Calculated properties

Calculations on niobium impurity atoms dissolved in hafnium monocarbide (Fm3̄m) (element-rich limits at μi = μi(pure element) or where a vacancy formation energy reaches zero, other compounds neglected) with RPBE on r²SCAN geometries (remark: the same calculation in r2SCAN missed its lab check) yield an equilibrium activation energy for diffusion by the Hf vacancy mechanism, relative to its most stable site (Hf-rich limit) of 12.98 eV and an activation energy for Hf-vacancy-mediated diffusion at equilibrium under C-rich conditions, referenced to the most stable site of 11.86 eV.